Simulation summary

Q: What does r2SCAN give for CuSc2TaN4 [P-3m1, #164]?
A: The magnetic moment per atom is 0.00 μ_B/atom.

Task: estimate the r2SCAN result for beta-bismuth orthoniobate.
Answer: magnetic moment per atom 0.00 μ_B/atom

Q: What does r2SCAN+rVV10 give for Tl2MoSe4 [Pnma, #62]?
A: The magnetic moment per atom is 0.00 μ_B/atom.

Task: estimate the r2SCAN result for Pt2Au2IrO5 [Pmn21, #31] (remark: the magnetic order is undecided).
Answer: magnetic moment per atom 0.02 μ_B/atom

Q: What does HSE06 give for Li4AgO3 [Pmmm, #47]?
A: The magnetic moment per atom is 0.00 μ_B/atom.

Q: What does r2SCAN give for Ca2NiCoN2 [Pmmm, #47]?
A: The magnetic moment per atom is 0.00 μ_B/atom.

Task: estimate the r2SCAN result for NaBa3Sc2InAs2O5 [I-4m2, #119].
Answer: magnetic moment per atom 0.00 μ_B/atom

Q: What does r2SCAN+rVV10 give for chalcopyrite CuAlS2 [I-42d]?
A: The magnetic moment per atom is 0.00 μ_B/atom.

Q: What does r2SCAN give for Cu2ZnRuO4 [C2/m]?
A: The magnetic moment per atom is 0.00 μ_B/atom.

Q: What does r2SCAN give for V3Fe3Sn4 [Cm, #8] (remark: the magnetic order is undecided)?
A: The magnetic moment per atom is 0.00 μ_B/atom.

Task: estimate the r2SCAN result for Ba3MoN3 [P63/m].
Answer: magnetic moment per atom 0.00 μ_B/atom

Task: estimate the r2SCAN result for Ge2N [P1, #1].
Answer: magnetic moment per atom 0.00 μ_B/atom

Q: What does r2SCAN give for MgMn7 [Im-3m]?
A: The magnetic moment per atom is 0.53 μ_B/atom.

Task: estimate the r2SCAN result for Cs2TlNiBr3Cl3 [I4/mmm, #139].
Answer: magnetic moment per atom 0.00 μ_B/atom

Task: estimate the rev-vdW-DF2 result for C14H6N6Se [P-1].
Answer: magnetic moment per atom 0.00 μ_B/atom

Task: estimate the r2SCAN result for Ba3Sc2P4 [C2/c, #15].
Answer: magnetic moment per atom 0.00 μ_B/atom

Q: What does r2SCAN give for Fe5Co2Al7 [C2/m]?
A: The magnetic moment per atom is 0.63 μ_B/atom.

Q: What does r2SCAN give for Ti2TcO6 [P2/m, #10]?
A: The magnetic moment per atom is 0.00 μ_B/atom.

Q: What does r2SCAN+U give for Ba2MnF7 [Immm, #71]?
A: The magnetic moment per atom is 0.00 μ_B/atom.

Q: What does r2SCAN+U give for MgMnScO4 [R3m, #160] (remark: the magnetic order is undecided)?
A: The magnetic moment per atom is 0.19 μ_B/atom.

Q: What does r2SCAN give for Li6Ba3Fe3Al3As8P [Pmmn]?
A: The magnetic moment per atom is 0.00 μ_B/atom.

Task: estimate the r2SCAN+U result for Cu3NiO6 [C2/m, #12].
Answer: magnetic moment per atom 0.30 μ_B/atom

Task: estimate the r2SCAN+rVV10 result for Be2CON2 [Pnma, #62].
Answer: magnetic moment per atom 0.00 μ_B/atom

Task: estimate the r2SCAN result for K3CoSn4 [Pmmn, #59].
Answer: magnetic moment per atom 0.00 μ_B/atom

Q: What does r2SCAN give for Ta3B [Pmc21]?
A: The magnetic moment per atom is 0.00 μ_B/atom.

Q: What does HSE06 give for BiNbReO6 [Pc, #7]?
A: The magnetic moment per atom is 0.00 μ_B/atom.

Task: estimate the r2SCAN+rVV10 result for Hg2SnSe2 [R-3m, #166].
Answer: magnetic moment per atom 0.00 μ_B/atom

Task: estimate the r2SCAN result for BaSn [Pm-3m, #221].
Answer: magnetic moment per atom 0.00 μ_B/atom

Task: estimate the r2SCAN+rVV10 result for (O2)Al2F8 [P-1, #2].
Answer: magnetic moment per atom 0.00 μ_B/atom

Task: estimate the r2SCAN result for BaMg2Sn [P4/nmm].
Answer: magnetic moment per atom 0.00 μ_B/atom

Q: What does r2SCAN give for Lu2Zn2O5 [C2/c]?
A: The magnetic moment per atom is 0.00 μ_B/atom.

Q: What does PBEsol give for V6Sn2C [P-3m1, #164]?
A: The magnetic moment per atom is 0.00 μ_B/atom.